Simulation summary

[rev-vdW-DF2] BHOC(CH3)(CHC(CH3)(O)) adsorbed on the Pt (111) facet: nearest surface Pt distance from adsorbate B = 2.16 Å, nearest surface Pt distance from adsorbate C = 2.10 Å, nearest surface Pt distance from adsorbate O = 2.18 Å, d(B–H) in the adsorbate = 1.22 Å, d(B–O) in the adsorbate = 1.38 Å, longest O–C bond in the adsorbed species = 1.41 Å